GGA-PBEsol gives Fe3Ni2 in C2/m (-2.25% uniaxial strain along [001], other dimensions held) (remark: doubtful) a strain-induced change in total energy of 7.428 meV atom⁻¹.
MEAM (force field) gives aluminum nitride (AlN) (-1.6% [11-20] uniaxial strain) a strain-induced change in total energy of 1.683 meV atom⁻¹ and a σ_uniaxial (tensile > 0) of -3.347 GPa.
PBE+D3 predicts that cubic KZnF3 (+2% strain along the [001] axis, no transverse cell relaxation) has a strain-induced change in total energy of 1.901 meV atom⁻¹ and a σ_uniaxial (tensile > 0) of 2.081 GPa.
GGA-PBEsol predicts that Li2BiNbO6 in Amm2 (-3% uniaxial strain along [010]) has a strain-induced change in total energy of 3.584 meV atom⁻¹ and a σ_uniaxial (tensile > 0) of -2.593 GPa.
GGA-PBEsol gives magnesium cadmium zinc sulfide (MgCd2ZnS4) in P3m1 (-2.4% [11-20] uniaxial strain) a strain-induced change in total energy of 2.519 meV atom⁻¹ and a σ_uniaxial (tensile > 0) of -1.399 GPa.
SevenNet-l3i5+D3(BJ) (machine-learned potential) gives potassium sodium chloride (K4NaCl5) in C2/m (ε_biax = +1% in the (001) plane) a strain-induced change in total energy of 0.659 meV atom⁻¹ and a mean in-plane normal stress in the tension-positive convention of 0.361 GPa.
PET-OMAD-S (machine-learned potential) gives C54 TiSi2 in Fddd (+1.2% biaxial strain in the (001) plane) a strain-induced change in total energy of 3.450 meV atom⁻¹ and a mean in-plane normal stress in the tension-positive convention of 3.284 GPa.
PET-OMat-S (machine-learned potential) gives PtAgPb in Imma (+0.75% shear strain between [010] and [100]) a strain-induced change in total energy of 0.056 meV atom⁻¹ and a shear stress of 0.112 GPa.
MACE-MPA-0 (machine-learned potential) predicts that lithium thallium telluride (Li3TlTe3) in Pm-3m (ε_biax = +1% in the (111) plane) has a strain-induced change in total energy of 0.672 meV atom⁻¹ and a mean in-plane normal stress in the tension-positive convention of 0.336 GPa.
r2SCAN+D3(BJ) predicts that SnPt2S3Se3 in P3m1 (-0.75% [11-20] uniaxial strain) has a strain-induced change in total energy of 0.545 meV atom⁻¹ and a σ_uniaxial (tensile > 0) of -1.083 GPa.
Tersoff (force field) predicts that Ge3Si7 in R3m (+3% biaxial strain in the (0001) plane) has a strain-induced change in total energy of 22.90 meV atom⁻¹ and a mean in-plane normal stress in the tension-positive convention of 5.638 GPa.
Vashishta (force field) gives SiO2 in P6_322 (ε_biax = +1.2% in the (10-10) plane) a strain-induced change in total energy of 1.076 meV atom⁻¹ and a mean in-plane normal stress in the tension-positive convention of 0.938 GPa.
PET-MAD-S 1.6 (machine-learned potential) gives niobium vanadium nitride (NbVN2) in P3m1 (+2% [1-100] uniaxial strain) a strain-induced change in total energy of 1.644 meV atom⁻¹ and a σ_uniaxial (tensile > 0) of 2.343 GPa.
PET-OMAD-S (machine-learned potential) gives strontium nitride (Sr2N) in R-3m (+1% [0001] uniaxial strain) a strain-induced change in total energy of 0.163 meV atom⁻¹ and a σ_uniaxial (tensile > 0) of 0.172 GPa.
GFN1-xTB (tight binding) predicts that NbW3S2Se6 in Cm ((001) biaxial strain, ε∥ = +1.6%, ε⊥ = 0) has a strain-induced change in total energy of 3.897 meV atom⁻¹ and a mean in-plane normal stress in the tension-positive convention of 1.954 GPa.
GGA-PBEsol predicts that K3Ca2SbO6 in Fddd (shear strain of +1.12% between the [001] and [010] directions) has a strain-induced change in total energy of 0.239 meV atom⁻¹ and a shear stress of 0.470 GPa.
GGA-PBE predicts that Au3Bi3In2Sn in P3m1 (+3% biaxial strain in the (0001) plane) (remark: doubtful) has a strain-induced change in total energy of 8.360 meV atom⁻¹.
GGA-PBEsol gives barium strontium tin oxide (Ba3SrSn4O12) in Pmm2 (+2.4% strain along the [100] axis, no transverse cell relaxation) a strain-induced change in total energy of 6.271 meV atom⁻¹ and a σ_uniaxial (tensile > 0) of 6.164 GPa.
LDA predicts that mercury cadmium sulfide (HgCdS2) in P6_3mc (shear strain of +0.75% between the [0001] and [11-20] directions) has a strain-induced change in total energy of 0.057 meV atom⁻¹ and a shear stress of 0.101 GPa.
PET-OMat-S (machine-learned potential) predicts that intermetallic Ni6GaAl in P4/mmm (ε_biax = -3% in the (001) plane) has a strain-induced change in total energy of 15.16 meV atom⁻¹ and a mean in-plane normal stress in the tension-positive convention of -7.747 GPa.
MACE-MPA-0 (machine-learned potential) predicts that intermetallic FeCoPd in P3m1 (-2% [0001] uniaxial strain) has a strain-induced change in total energy of 4.340 meV atom⁻¹ and a σ_uniaxial (tensile > 0) of -5.342 GPa.
LDA predicts that SiSn in Pmma (-2.4% biaxial strain in the (001) plane) has a strain-induced change in total energy of 9.838 meV atom⁻¹ and a mean in-plane normal stress in the tension-positive convention of -2.783 GPa.
MACE-MPA-0 (machine-learned potential) predicts that indium gallium aluminum oxide (InGaAl2O6) in Cm (ε_biax = +4.5% in the (010) plane) has a strain-induced change in total energy of 41.13 meV atom⁻¹ and a mean in-plane normal stress in the tension-positive convention of 12.16 GPa.
GGA-PBEsol gives rubidium gallium vanadium fluoride (Rb4GaVF12) in P-3m1 (+1.5% [0001] uniaxial strain) a strain-induced change in total energy of 0.110 meV atom⁻¹ and a σ_uniaxial (tensile > 0) of 0.173 GPa.